Simulation summary

BaCo3O6 (barium cobalt oxide) (C2/m), temperature: 600 K by r2SCAN+U -> cubic anharmonic force as a percentage of the harmonic force at classical thermal displacements 19, percent of heat-carrying phonon scattering due to four-phonon processes 8, tunnelling contribution as a percentage of thermal conductivity 6
Cr3O4 (I41/amd), at 300 K by r2SCAN+U -> cubic anharmonic force as a percentage of the harmonic force at classical thermal displacements 16, percent of heat-carrying phonon scattering due to four-phonon processes 5, tunnelling contribution as a percentage of thermal conductivity 3
ZnScInS4 (Imma), at 300 K by r2SCAN -> cubic anharmonic force as a percentage of the harmonic force at classical thermal displacements 20, percent of heat-carrying phonon scattering due to four-phonon processes 8, tunnelling contribution as a percentage of thermal conductivity 5
Ag3P2S8Y (C2/c), temperature: 300 K by r2SCAN -> cubic anharmonic force as a percentage of the harmonic force at classical thermal displacements 18, percent of heat-carrying phonon scattering due to four-phonon processes 17, tunnelling contribution as a percentage of thermal conductivity 36
Cs4Pa3O10 (cesium protactinium oxide) (I4/mmm), temperature: 300 K by r2SCAN -> cubic anharmonic force as a percentage of the harmonic force at classical thermal displacements 20, percent of heat-carrying phonon scattering due to four-phonon processes 6, tunnelling contribution as a percentage of thermal conductivity 8
alpha-CsCl (Pm-3m), at 300 K by r2SCAN+rVV10 -> cubic anharmonic force as a percentage of the harmonic force at classical thermal displacements 27, percent of heat-carrying phonon scattering due to four-phonon processes 22, tunnelling contribution as a percentage of thermal conductivity 3
manganotapiolite (manganese tantalate), temperature: 600 K by r2SCAN+U -> cubic anharmonic force as a percentage of the harmonic force at classical thermal displacements 20, percent of heat-carrying phonon scattering due to four-phonon processes 21, tunnelling contribution as a percentage of thermal conductivity 26
Sr6MgRu2O12 (strontium magnesium ruthenium oxide) (C2/m), temperature: 300 K by r2SCAN -> cubic anharmonic force as a percentage of the harmonic force at classical thermal displacements 15, percent of heat-carrying phonon scattering due to four-phonon processes 13
Ba7Ti2Ta4O21 (barium titanium tantalum oxide) (R-3m), temperature: 300 K by r2SCAN -> cubic anharmonic force as a percentage of the harmonic force at classical thermal displacements 16, percent of heat-carrying phonon scattering due to four-phonon processes 8, tunnelling contribution as a percentage of thermal conductivity 16
CN7Ti8 (Fm-3m), temperature: 600 K by r2SCAN -> cubic anharmonic force as a percentage of the harmonic force at classical thermal displacements 18, percent of heat-carrying phonon scattering due to four-phonon processes 16
CaCl2-type platinum dioxide, temperature: 300 K by r2SCAN -> cubic anharmonic force as a percentage of the harmonic force at classical thermal displacements 12, percent of heat-carrying phonon scattering due to four-phonon processes 3, tunnelling contribution as a percentage of thermal conductivity 0.00
lithium trisilicate (Pbcm), temperature: 600 K by r2SCAN -> cubic anharmonic force as a percentage of the harmonic force at classical thermal displacements 20, percent of heat-carrying phonon scattering due to four-phonon processes 32, tunnelling contribution as a percentage of thermal conductivity 42